Computed values

H-terminated Si(111) with an additional 6.9 H per nm², recoil ejection of H from the surface, outward normal impulse on an outermost hydrogen atom bound to 1 surface silicon atom, recoil energy 4.243 eV, one trajectory in a 1.15 nm² simulation cell at 0 K by r2SCAN molecular dynamics => spin moment inside the atomic spheres of the hydrogen at 1.94 fs 0.00 μB, spin moment inside the atomic spheres of the hydrogen at 4.16 fs 0.00 μB, spin moment inside the atomic spheres of the hydrogen at 7.02 fs 0.20 μB, spin moment inside the atomic spheres of the hydrogen at 11.61 fs 0.32 μB, spin moment inside the atomic spheres of the hydrogen at 20.76 fs 0.36 μB